Computed values

With DFT (r2SCAN), we obtain for an O atom (bonded to 1 In, 1 Ga and 1 Zn; 3.28 Å from the defect) at an O vacancy (charge 0; the missing O was bonded to 1 In and 2 Ga; nearest metals Ga at 1.5 Å, In at 1.9 Å, Ga at 2.4 Å, Ga at 3.3 Å and Ga at 3.7 Å) in amorphous In-Ga-Zn oxide (In:Ga:Zn = 2:3:1) (remark: not checked against measurements; a learned potential made the glass; with the core hole its sign may differ) an initial-state O 1s binding-energy shift (relative to its element's mean in the defect-free film) of 0.09 eV and an initial-state O 1s binding-energy shift (relative to the same atom without the defect) of -0.10 eV.
With DFT (r2SCAN), we obtain for an O atom (bonded to 4 Zn; 3.26 Å from the defect) at an O vacancy holding two H (charge 0; as two H on metals; the missing O was bonded to 4 Zn; nearest metals Zn at 2.0 Å, Zn at 2.1 Å, Zn at 2.4 Å, Zn at 2.8 Å and Zn at 2.9 Å) in gallium zinc oxide (amorphous, 1 Ga per 5 Zn) (remark: not checked against measurements; a learned potential made the glass; includes a lasting rearrangement of the glass; with the core hole its sign may differ) an initial-state O 1s binding-energy shift (relative to its element's mean in the defect-free film) of 0.06 eV and an initial-state O 1s binding-energy shift (relative to the same atom without the defect) of 0.03 eV.
With DFT (r2SCAN), we obtain for an O atom (bonded to 4 Zn; 3.30 Å from the defect) at an O vacancy (charge +2; the missing O was bonded to 2 In and 2 Zn; nearest metals Zn at 2.3 Å, Zn at 2.4 Å, In at 2.5 Å, In at 2.6 Å and Zn at 2.9 Å) in indium zinc oxide (amorphous, 1 In per 3 Zn) (remark: not checked against measurements; a learned potential made the glass; without the cell's charged background, about 0.2 eV higher per unit of positive charge; with the core hole its sign may differ) an initial-state O 1s binding-energy shift (relative to its element's mean in the defect-free film) of 0.47 eV and an initial-state O 1s binding-energy shift (relative to the same atom without the defect) of 0.26 eV.
With DFT (r2SCAN), we obtain for an O atom (bonded to 1 In and 2 Ga; 2.39 Å from the defect) at an O vacancy holding one H (charge -1; as H on metal; the missing O was bonded to 2 Ga and 1 Zn; nearest metals Ga at 1.3 Å, Ga at 1.7 Å, Zn at 2.1 Å, Ga at 3.0 Å and Ga at 3.5 Å) in non-crystalline In–Ga–Zn oxide with [In]:[Ga]:[Zn] = 1:4:1 (remark: not checked against measurements; a learned potential made the glass; metals trap two of the electrons, and in HSE06 such forms are almost never as stable as charge +1; without the cell's charged background, about 0.2 eV higher per unit of positive charge; with the core hole its sign may differ) an initial-state O 1s binding-energy shift (relative to its element's mean in the defect-free film) of -0.28 eV and an initial-state O 1s binding-energy shift (relative to the same atom without the defect) of -0.08 eV.
With DFT (r2SCAN), we obtain for an O atom (bonded to 3 Ga; 3.58 Å from the defect) at interstitial H (charge -1; as a hydroxyl; nearest metals Ga at 2.3 Å, In at 2.4 Å, In at 2.5 Å, In at 2.7 Å and In at 2.8 Å) in indium gallium oxide (amorphous, 2 In per 1 Ga) (remark: not checked against measurements; a learned potential made the glass; it may ionize in a larger cell; metals trap two of the electrons, and in HSE06 such forms are almost never as stable as charge +1; without the cell's charged background, about 0.2 eV higher per unit of positive charge; with the core hole its sign may differ) an initial-state O 1s binding-energy shift (relative to its element's mean in the defect-free film) of 0.67 eV and an initial-state O 1s binding-energy shift (relative to the same atom without the defect) of 0.00 eV.